Formula & System & Functional & Remark & VBM depth below vacuum [eV] \\
\hline
LiSbBr$_4$ & two-dimensional (2D) nanosheet & AM05 & - & 6.5 \\
SnZnTe2 & sheet, +3% biaxial strain in its plane & GGA-PBEsol & doubtful & 5.7 \\
In$_2$Sb$_2$S$_3$Te$_2$Se & two-dimensional (2D) nanosheet & HSE06@PBE & doubtful & 5.3 \\
H$_2$ZnO$_2$ & two-dimensional (2D) nanosheet, +1% in-plane biaxial strain & PBE+D3 & - & 4.2 \\